First-principles data

1. oxygen interstitial close to the amorphous HfO2/amorphous In3GaZn2O8 interface, 5.8 Å into the amorphous In3GaZn2O8 from interface 2, bonded to 1 O at charge +2, bonded to 1 Ga + 2 In + 1 Zn at charge -2, Fermi level at the VBM of amorphous In3GaZn2O8, against O2 molecules: HISS (remark: one site in one model; the defect moves or rebonds away from this site; not checked against measurements) ΔH_f (q = 0) 1.15 eV, ΔH_f (q = -1) 3.58 eV
2. reaction Ni(acac)2(g) + 2 SiH3CH3(g) → NiSi2(s) + 2 CH3C(O)CHCCH2(g) + 2 HCHO(g) + 5 H2(g), acac: acetylacetonate: optB88-vdW//rev-vdW-DF2 (remark: this method missed its lab check, putting depositions too far uphill) electronic reaction energy ΔE_r 6.44 eV, Δ_rG at 200 °C, p_i = 1 bar for every gas 1.58 eV, Δ_rG at 300 °C, p_i = 1 bar for every gas 0.74 eV, Δ_rG at 400 °C, p_i = 1 bar for every gas -0.10 eV